Computed values

| Compound | Functional | Computed band-gap energy [eV] |
|---|---|---|
| α-quartz-type gallium arsenate | DFT-LDA | 3.26 |